DFT results

Q: What does HSE06 give for AgGaSiO₄ in I-4?
A: The computed Eg (direct) is 4.09 eV and the computed fundamental gap including spin–orbit effects is 3.52 eV.